Formula; Space group; Functional; Formation energy [eV atom⁻¹]
LaPdGe2Sn; No. 107; PET-OMat-S (machine-learned potential); -0.6